First-principles data

Q: What does HSE06 on r2SCAN geometries give for an O atom (bonded to 2 In and 2 Zn; 3.10 Å from the defect) at interstitial H (charge -1; as a hydroxyl; nearest metals Zn at 2.4 Å, Zn at 2.5 Å, In at 2.6 Å, In at 2.6 Å and In at 2.8 Å) in amorphous In-Zn-O with In:Zn = 1:2 (remark: such values missed their lab check; a learned potential made the glass; it may ionize in a larger cell; metals trap two of the electrons, and in HSE06 such forms are almost never as stable as charge +1; includes a lasting rearrangement of the glass)?
A: The C_Q(¹⁷O) is 3.42 MHz.

Q: What does optB88-vdW//rev-vdW-DF2 give for the surface reaction O₂(ad) → 2 O(ad) on Ir(111) with coadsorbed acetylacetonate (acac) at 3.1 nm⁻² (1.61 nm² cell, acac: acetylacetonate) (remark: the same calculation in rev-vdW-DF2 missed its lab check on clean surfaces' barriers; the layer has a lower arrangement that the search missed; the barrier may be far too high, as the path may not begin at the reactant's lowest pose; counts from the reactant's rearranged layer; the top may be too high, as its layer is in a higher form than the reactant's; the search may have missed a lower arrangement of the layer; any barrier to entering the layer is left out)?
A: The energy of the activated complex relative to the reactant in the gas phase is -1.22 eV.

Task: estimate the HSE06-D3(BJ)//r2SCAN+rVV10 result for the reaction O-H* + Ru(PhEt)(Et-chd) → O-Ru(PhEt)(Et-chd·H)* (Ru(PhEt)(Et-chd) = (1-ethyl-1,4-cyclohexadiene)(ethylbenzene)ruthenium) at a full inhibitor layer of bis(dimethylamino)dimethylsilane (bound by SiMe2(NMe2)2 + H* → SiC4H12N* + C2H7N; 2.1 per nm²), less one molecule per cell, on a-SiO₂ (4.1 OH/nm²) (in-plane cell area 1.45 nm²) (remark: not checked against measurements; a spectator ligand has slipped on or left its metal; one patch of a glass that a learned potential made; the reference layer relaxed to a lower form; the slab has a lower form).
Answer: apparent barrier (transition state vs. separated reactants) 0.82 eV, ΔE‡ (from the adsorbed state) 1.96 eV and change in transition-state energy due to the inhibitor (inhibited − uninhibited, most favorable site on each) 1.63 eV

Task: estimate the HSE06 result for Nb at an interstitial site in diamond cubic Si (charge 0, spin 1/2, about C3v symmetry, nucleus: Si with 4 Si at 2.35 to 2.48 Å and 1 Nb at 2.74 Å, 2.74 Å from the atom with the most spin, mean of 3 alike) (remark: sensitive to the k-mesh; the isotropic part lacks core polarization).
Answer: eigenvalue of A(²⁹Si) closest to zero 1.28 MHz, ²⁹Si A-tensor principal component of second-largest magnitude 1.70 MHz and ²⁹Si A-tensor eigenvalue of greatest magnitude -27.0 MHz

Task: estimate the HSE06 ΔSCF on r2SCAN+rVV10 geometries result for a C atom (in C2H5O; bonded to 3 H and C) of reacted MeCHO (turned into C2H5O (with H from the slab, on Si)) on Si0.5Ge0.5(100)-(2×1), with one H on each dimer atom (coverage 0.82 per nm²) (remark: not checked against measurements; one random arrangement of the alloy; other products may be lower).
Answer: core-level C 1s binding-energy shift (relative to C bonded to 3 H and C in gaseous MeCHO) -1.87 eV

Task: estimate the LAK on r2SCAN geometries result for Mg-doped InP (F-43m, 3.1×10²⁰ cm⁻³, 1.56% of In sites substituted) (periodically repeated neutral impurity, at the pure host's r2SCAN+rVV10 lattice constants, SOC not included) (remark: not checked against measurements).
Answer: E_VBM − E_F (pristine host, rigid bands, equal hole concentration) 0.106 eV and rigid-band density of states at the Fermi level of the undoped host at the same hole concentration 4.4e+21 per eV per cm³

Q: What does HISS give for an O vacancy with 2 Al in place of Zr and Hf beside it near the interface of orthorhombic Hf0.5Zr0.5O2(100) on amorphous SiO2 (in orthorhombic Hf₀.₅Zr₀.₅O₂, 0.7 Å from interface 1) (remark: one site in one model; shallow levels aren't counted; includes a wider rearrangement of the stack)?
A: The lowest-energy charge state with the Fermi level at the valence-band maximum of orthorhombic Hf₀.₅Zr₀.₅O₂ is 0.00 e and the preferred charge state with E_F at the bottom of the conduction band of orthorhombic Hf₀.₅Zr₀.₅O₂ is -2 e.

Q: What does PBEsol give for rutile TiO2 with 1 Zr for Ti in 8 formula units ((110) film clamped to the lattice of MoO2, space group Cm, the ideal rutile cell's axes a ≤ b, single domain at 0 K and fixed strain) (remark: the same calculation in r2SCAN+rVV10 missed its lab check; for one orientation of the dopants; the cell is polar, so this may be a frozen ferroelectric's response; undoped rutile TiO2 comes out much too soft)?
A: The through-thickness large-signal dielectric constant κ for a ±1 MV/cm field swing is 88.2, the out-of-plane induced polarization at 1 MV/cm is 7.72 μC/cm2 and the out-of-plane energy storage density at 1 MV/cm is 3.76 J/cm³.

Task: estimate the transition-state theory on r2SCAN+rVV10 result for the reaction C6H6N* + H2 → aniline + H* at a full inhibitor layer of aniline (bound by aniline → C6H6N* + ½ H2; 4.5 per nm²) on TiN(100) (clean surface) (surface cell area 1.78 nm², p = 10 Pa) (remark: this method missed its lab check on layers' densities and losses).
Answer: Arrhenius activation energy referenced to the adsorbed state at 250 °C 0.44 eV, log10 of the frequency factor for reaction of the adsorbed molecule in s⁻¹ at 250 °C 11.8, decadic logarithm of the rate coefficient in s⁻¹ for reaction out of the adsorbed state at 250 °C 7.5, log10 of the backward rate constant (s⁻¹) at 250 °C 11.4, activation energy from the local Arrhenius slope for gaseous product desorption at 250 °C 1.59 eV and log10 of the pre-exponential factor for product desorption in s⁻¹ at 250 °C 18.6

Task: estimate the HSE06 result for a threefold-coordinated N with a dangling bond (bonded to three Ga) near the SiO₂/GaN(1-100) interface (d_int = 0.9 Å (in GaN, from interface #2)) (remark: one site in one model; this method failed its lab check on Si and SiC).
Answer: vertical charge transition level above the GaN VBM (charge 0 → -1) 2.27 eV, E(q = -1, geometry of q = 0) − E(q = -1, relaxed geometry) 0.80 eV, vertical charge transition level above the GaN VBM (charge -1 → 0) 0.70 eV, E(q = 0, geometry of q = -1) − E(q = 0, relaxed geometry) 0.76 eV and mass-weighted displacement ΔQ between charge states 0 and -1 2.1 amu^½ Å

Q: What does r2SCAN give for an In atom (neighbours O at 2.05, 2.11, 2.20, 2.22, 2.31 and 2.31 Å; nearest metal Ga at 2.94 Å) in In-Ga-Zn oxide (amorphous, 2:2:1 metal atomic ratio) (melt-quench model no. 2, without defects) (remark: not checked against measurements; a learned potential made the glass)?
A: The initial-state chemical shift of the In 1s binding energy from its mean in the defect-free film is -0.43 eV.

Task: estimate the harmonic transition-state theory on r2SCAN+rVV10//rev-vdW-DF2 result for the reaction Ru(EtCp)2* → Ru(EtCp)* + (EtCp)* on Ru(0001) precovered with 0.6 (EtCp) per nm² (1.59 nm² cell) (remark: the same calculation in rev-vdW-DF2 missed its lab check on clean surfaces' barriers; DFT didn't follow the whole path; may be too fast, as any rise to the separated fragments isn't counted).
Answer: decadic logarithm of the forward rate coefficient in s⁻¹ at 200 °C -0.6, decadic logarithm of the forward rate coefficient in s⁻¹ at 300 °C 1.8 and decadic logarithm of the forward rate coefficient in s⁻¹ at 400 °C 3.4

Q: What does PBE0-D3(BJ)/SMD//B3LYP-D4 give for the aqueous cleavage of the Zn-O bond of Zn(OH)(H2O)2-OGa(OH)2(H2O) (a cluster model of an oxide of In, Ga, Zn or Sn, such as IGZO or ITO) by HF2⁻ (3 further explicit waters, etchant at 1 mol/L, a path on which the metal first binds the new group) (remark: this method missed its lab check; includes the metal's uptake of water; the metal may hold too few waters; forms with a further bridge, which can be much lower, were left out)?
A: The product-complex free energy at 25 °C, referenced to the free reactants is -8.5 kJ/mol.

Q: What does r2SCAN give for C incorporated on the N sublattice neighboring C incorporated on the Si sublattice in β-Si₃N₄ (N site (3 × Si, 1.73–1.74 Å), q = +3) (remark: such values missed their lab check)?
A: The nitrogen 1s initial-state chemical shift in binding energy, referenced to the perfect lattice, for the atom with the 2nd highest value among 3 distinct kinds lying 3.1 Å from the centre of the defect is 1.35 eV, the initial-state N 1s core-level binding-energy shift relative to the perfect crystal (single atom 3.1 Å from the defect center, highest value among 3 inequivalent sites at that distance) is 1.77 eV, the initial-state ΔBE(Si 2p) vs. defect-free crystal (single atom at r = 3.1 Å from defect center) is 1.83 eV, the initial-state Si 2p BE shift vs. pristine bulk (one atom at 3.2 Å from the defect center, lower-valued of 2 distinct environments there) is 1.30 eV, the Si 2p BE shift vs. defect-free bulk in the initial-state approximation (single atom 3.2 Å from the defect centre, higher-valued of 2 environments at this distance) is 1.54 eV and the initial-state ΔBE(Si 2p) vs. defect-free crystal (single atom at r = 3.3 Å from defect center) is 1.79 eV.

Task: estimate the ωB97X-D3(BJ) result for the reactant complex of the gas-phase ligand exchange Al(CH3CH(CH3)O)(CH3)2 + SiH3N(CH3)2 → Al(N(CH3)2)(CH3)2 + SiH3OCH(CH3)2 (spin multiplicity 1).
Answer: silicon–oxygen distance for the bond that the reaction forms 2.00 angstrom and Mayer bond index of the Si-O bond that the reaction creates 0.46

Task: estimate the rev-vdW-DF2 result for NH₂ on Cu(111).
Answer: total net Bader charge summed over the adsorbate atoms -0.40 e, Δφ on adsorption at 0.9 nm² per adsorbate -0.42 eV and highest harmonic wavenumber of the adsorbate 3435 cm^-1